DFT results

At the r2SCAN on HSE06 geometries level, the Be–B complex (Be$_{i}$–B$_{Ga}$) in gallium nitride (GaN) (charge +1, spin 1/2, about Cs symmetry, nucleus: Ga with 4 N at 1.91 to 2.11 Å and 1 Be at 2.54 Å, 3.45 Å from the atom with the most spin, mean of 2 alike) (remark: this charge is never the stable one) shows a ⁶⁹Ga nuclear quadrupole coupling eQV_zz/h of 40.1 MHz and a Voronoi spin population of the atom of 0.007 electrons.